orthorhombic Lu₂Ti₄Ga₃N₃ [Cmcm] was studied in PBEsol, where its mass per unit volume equals 7.94 g/cc, its signed distance to the hull of all other phases (positive above) equals -10 meV/atom and its DOS at the Fermi level equals 0.44 per eV per atom.
cubic Zr₆In₂N [Fm3̄m] was studied in r²SCAN, where its mass per unit volume equals 7.19 g/cc, its signed distance to the hull of all other phases (positive above) equals 79 meV/atom, its energy of cohesion equals 5.50 eV per atom and its DOS at the Fermi level equals 0.91 per eV per atom.
Ti9Re7Ni2 [Cmmm] was studied in r²SCAN, where its mass per unit volume equals 11.65 g/cc, its signed distance to the hull of all other phases (positive above) equals 22 meV/atom, its energy of cohesion equals 6.24 eV per atom and its DOS at the Fermi level equals 0.60 per eV per atom.
orthorhombic Li₄Zn₃Si₂O₈(O₂) [C222₁] was studied in r²SCAN, where its mass per unit volume equals 3.69 g/cc, its signed distance to the hull of all other phases (positive above) equals 119 meV/atom and its energy of cohesion equals 4.71 eV per atom.
Within r²SCAN, Ba2PbTiO6 [Fm-3m] is found to have a mass per unit volume of 7.35 g/cc, a signed distance to the hull of all other phases (positive above) of 5 meV/atom and an energy of cohesion of 5.52 eV per atom.
InAl3N4 [I-42m] was studied in r²SCAN+rVV10, where its mass per unit volume equals 4.55 g/cc, its signed distance to the hull of all other phases (positive above) equals 52 meV/atom and its energy of cohesion equals 5.38 eV per atom.
rhombohedral DyZrP₂ [R3̄m] was studied in r²SCAN, where its mass per unit volume equals 6.44 g/cc, its signed distance to the hull of all other phases (positive above) equals 11 meV/atom and its DOS at the Fermi level equals 0.38 per eV per atom.
Within r²SCAN, trigonal Ta₂V₄O₉ [P3̄c1] is found to have a mass per unit volume of 7.17 g/cc, a signed distance to the hull of all other phases (positive above) of 6 meV/atom and an energy of cohesion of 6.71 eV per atom.
Hf₂AlN MAX phase [P6₃/mmc] was studied in r²SCAN, where its mass per unit volume equals 10.57 g/cc, its signed distance to the hull of all other phases (positive above) equals 34 meV/atom, its energy of cohesion equals 6.45 eV per atom and its DOS at the Fermi level equals 0.32 per eV per atom.
Within r²SCAN, ZrTaN2 [P63/mmc] is found to have a mass per unit volume of 11.09 g/cc, a signed distance to the hull of all other phases (positive above) of 146 meV/atom, an energy of cohesion of 7.32 eV per atom and a DOS at the Fermi level of 0.45 per eV per atom.
hexagonal HoZrPt [P6̄2m] was studied in r²SCAN, where its mass per unit volume equals 11.08 g/cc, its signed distance to the hull of all other phases (positive above) equals 59 meV/atom and its DOS at the Fermi level equals 0.48 per eV per atom.
orthorhombic Ca₂SnO₄ [Pbam] was studied in r²SCAN, where its mass per unit volume equals 4.79 g/cc, its signed distance to the hull of all other phases (positive above) equals -26 meV/atom and its energy of cohesion equals 5.42 eV per atom.
w-BN [P6₃mc] was studied in r²SCAN+rVV10, where its mass per unit volume equals 3.50 g/cc, its signed distance to the hull of all other phases (positive above) equals 55 meV/atom and its energy of cohesion equals 6.88 eV per atom. In the lab, it shows a density of 3.48 g/cm³ (wurtzite, 300 K). In the lab, BN (phase not stated) shows a cohesive energy of 306.13 kcal/mol (single crystal, 0 K).
Within r²SCAN, cubic TiTaRe₂ [Fm3̄m] is found to have a mass per unit volume of 16.00 g/cc, a signed distance to the hull of all other phases (positive above) of -8 meV/atom, an energy of cohesion of 7.44 eV per atom and a DOS at the Fermi level of 0.49 per eV per atom.
C16 Zr2Ni [I4/mcm] was studied in r²SCAN, where its mass per unit volume equals 7.29 g/cc, its signed distance to the hull of all other phases (positive above) equals -1 meV/atom, its energy of cohesion equals 5.65 eV per atom and its DOS at the Fermi level equals 0.94 per eV per atom. Experimentally, Zr2Ni (I4/mcm) has a density of 7.234 g/cm³ (single crystal, 293 K).
Within r²SCAN, tetragonal Ni₈Ga₄N [P4/mmm] is found to have a mass per unit volume of 8.74 g/cc, a signed distance to the hull of all other phases (positive above) of 100 meV/atom, an energy of cohesion of 4.35 eV per atom and a DOS at the Fermi level of 0.60 per eV per atom.